{"formula": "bare anatase TiO2(101)", "case": "Cl atom (in ClF2; bonded to 2 F, and to O of the surface) of reacted ClF3 (split into ClF2 (on O) and F (on Ti)), coverage 0.86 per nm²", "xc": "HSE06 ΔSCF on r2SCAN+rVV10 geometries", "remark": "not checked against measurements; other products may be lower; less sure, as electrons probably drifted into a level that the hole pulls down", "core-level Cl 2p3/2 binding-energy shift (relative to Cl bonded to 3 F in gaseous ClF3) [eV]": -2.91}